Calculated properties

Within r²SCAN, EuPtSn in Pnma is found to have a ΔE$_f$ of -1.0 eV per atom. monoclinic TlAlThS$_4$ in P2$_1$/m was studied in r²SCAN+rVV10, where its ΔE$_f$ equals -1.5 eV per atom. Within r²SCAN, tetragonal CaRhIrAl$_2$ in P4/nmm is found to have a ΔE$_f$ of -0.9 eV per atom. Within r²SCAN, monoclinic KLi$_2$Bi$_3$S$_6$ in C2/m is found to have a ΔE$_f$ of -0.8 eV per atom.